Computed values

a single Cu adatom on Ag(111) under 3% of biaxial tension was studied in transition-state theory on PBEsol with r2SCAN+rVV10's prefactor (remark: not checked against measurements; only a scale, as the barrier is under 3 kT), where its rate per path of hopping in the easiest direction (100 °C) equals 1.4e+11 s⁻¹, its rate per path of hopping in the easiest direction (250 °C) equals 3e+11 s⁻¹ and its rate per path of hopping in the easiest direction (400 °C) equals 4.7e+11 s⁻¹.
the dissociation of adsorbed Si₂H₆ into adsorbed SiH₃SiH₂ and H on the Si-terminated C54-TiSi₂(111) surface precovered with 10.3 CH₃/nm² (surface cell area 1.36 nm²) was studied in harmonic transition-state theory on RPBE//rev-vdW-DF2 (remark: the surface itself rearranges; the layer rearranges into a lower form than its reference; an adsorbed state may be short-lived; the layer has a lower arrangement that the search missed; counts from the reactant's rearranged layer; may include a further rebuilding of the surface; the barrier may be too low, as DFT didn't follow the whole path; the reactant is unbound in this method, so this means little), where its log10 of the forward rate constant in s⁻¹ (200 °C) equals -14.5, its log10 of the forward rate constant in s⁻¹ (300 °C) equals -9.9 and its log10 of the forward rate constant in s⁻¹ (400 °C) equals -6.7.